Simulation summary

formula; functional; remark; Eth (thermochemical, 0 K) [eV]
gas-phase ion-pair formation e⁻ + SiH2(iBu) → SiH(iBu)⁺ + H⁻ + e⁻; r2SCAN-D4//ωB97X-D3(BJ); not checked against measurements; 9.92